First-principles data

Compound  Symmetry  Case  Method  CBM depth below vacuum [eV]  experimental value
monoclinic bismuth indium molybdenum oxide Bi3InMo2O12  C2/c, #15  (010) face, terminated by 4 O over 2 Mo, Bi, 4 O (out of 6 O), 2 O (out of 6 O), 2 Bi, In and 2 O, from the bulk band edges  DFT-HSE06  5.15  -
Pb2MgWO6  Fm-3m  (100) surface, ending in half a plane of Pb2O2 over MgWO4, from the bulk band edges  DFT-HSE06  2.72  -
tetragonal magnesium cadmium zinc oxide Mg30CdZnO32  P4/mmm, #123  (001) face, terminated by Mg7CdO8 over Mg8O7, from the bulk band edges  DFT-r2SCAN  0.25  -
BaIn2O4  P21/c  (011) surface, ending in O (out of BaIn2O2) over BaIn2O (out of BaIn2O2) and 2 O, from the bulk band edges  DFT-HSE06  3.25  -
tetragonal AlAg2BO4  I-4, #82  (101) face, terminated by BO over O, from the bulk band edges  DFT-HSE06  5.44  -
monoclinic USb2O6  C2/m, #12  (001) face, terminated by O over Sb, from the bulk band edges  DFT-HSE06  3.53  -
monoclinic lanthanum copper sulfide La2CuS4  P2_1/c, #14  (001) face, terminated by S over S and La, from the bulk band edges  DFT-r2SCAN  3.23  -
rhombohedral Ge3PO4F3  R3, #146  (11-20) face, terminated by F over Ge, from the bulk band edges  DFT-r2SCAN  2.75  -
tetragonal rubidium manganese chloride Rb3Mn2Cl7  I4/mmm, #139  (112) face, terminated by a half-occupied layer of Cl over Cl, Rb, a half-occupied layer of Cl and Mn, from the bulk band edges  DFT-HSE06  2.09  -
tetragonal silver cadmium gallium selenide AgCd2GaSe4  I-42m, #121  (001) face, terminated by a half-occupied layer of Cd over 2 Se, from the bulk band edges  DFT-HSE06  4.36  -
alpha-sodium monouranate  -  (110) face, terminated by Na over O, from the bulk band edges  DFT-HSE06  2.01  -
monoclinic bismuth disulfide  C2/m, #12  (001) face, terminated by S over S and Bi, from the bulk band edges  DFT-HSE06  4.45  -
tetragonal ordered Hg0.25Cd0.75Te  I-42m, #121  (102) face, terminated by HgCd3Te4 over HgCd3Te4, from the bulk band edges  DFT-HSE06  4.46  -
trigonal zinc manganese tin fluoride ZnMnSnF6  P-31c, #163  (10-10) face, terminated by Zn (out of ZnMn) over a half-occupied layer of F, a half-occupied layer of F, Mn (out of ZnMn) and Sn2F4, from the bulk band edges  r2SCAN+U  3.08  -
trigonal selenium  -  (11-20) face, terminated by Se over 2 Se, from the bulk band edges  r2SCAN+rVV10  4.30  Se (P3121): electron affinity = 4.23 eV (298 K)
orthorhombic zinc indium tantalum nitride Zn2InTaN4  Pmn2_1, #31  (010) face, terminated by Zn2N2 over InTaN, from the bulk band edges  DFT-r2SCAN  3.75  -